We ran ωB97M-V/SMD//B3LYP-D4 with no outer waters on the [Au(C<sub>2</sub>H<sub>3</sub>N<sub>3</sub>)<sub>2</sub>]⁺ cation in water (linear, singlet, ligand bound by 2 ring N, protonated at ring N ×2; ligand, in any protonation state: 1,2,4-triazole) and found that its q<sub>IAO</sub>(Au) is 0.51 e, its mean intrinsic atomic orbital charge per 1,2,4-triazole ligand is 0.25 e and its partial charge on the most positive H atom from intrinsic atomic orbital analysis is 0.394 e.